Simulation summary

PBEsol+DMFT predicts that the (001) surface of HfTiN₂ (hafnium titanium nitride) (No. 141) (film thickness 4.4 Å) has a long-time d-shell moment in the paramagnet (maximum over sites) of 0.144 μ_B, a largest instantaneous d-electron local moment of 1.468 μ_B and a quasiparticle mass renormalization of 1.155.

DFT (r2SCAN) predicts that v_Sb⁰ (next to 2 Al and 2 Ga) in Ga₃AlSb₄ (gallium aluminum antimonide) (No. 115) (32-atom cell, chemical potentials of the pure elements) has an energy of formation of 3.58 eV.

r2SCAN-L predicts that the intermetallic Ba₂NiZn (112̄0) surface (No. 160) (film thickness 8.7 Å) (remark: doubtful: it includes the strain energy of another functional's geometry) has a surface formation energy of 0.47 J/m2.

vdW-DF-C09 predicts that intermetallic Ta₄W₃Ir (No. 47) has an electronic DOS in a window of about ±0.4 eV centered on the Fermi energy of 0.526 states/eV per atom.

r2SCAN-L gives v_Al⁰ (site 1 of 2) in InAlO₃ (indium aluminum oxide) (No. 146) (40-atom cell, chemical potentials of the pure elements) (remark: doubtful: it includes the strain energy of another functional's geometry) an energy of formation of 12.18 eV.

DFT (PBEsol) predicts that Mn_Cd in cadmium cyanamide (CdCN₂) (No. 166) (with 25% manganese) has a total spin magnetic moment of the cell of 5 μ_B and a maximum site-projected spin moment of 4.269 μ_B.

DFT (PBEsol) gives Zn₂BeSTe₂ (No. 186) a K0 of 60 GPa.

hybrid DFT (HSE06) gives NaSr4B3N6 (Im-3m) a computed widest gap in the density of states around EF of 3.111 eV and a computed energy gap between occupied and unoccupied states of 3.111 eV.